compound & system & method & remark & share of the conduction band edge on Re [%] & spin splitting of the conduction band edge (minority minus majority) [eV] \\
\hline
InGaZnO4 (space group R3m) doped with 1.4×10²¹ cm⁻³ Re on 11.1% of the In sites & host crystal with unmixed Ga and Zn layers at its undoped r2SCAN lattice constants, regularly spaced neutral dopants, without spin-orbit effects & LAK on r²SCAN geometries & not checked against measurements & 1.9 & 0.017 \\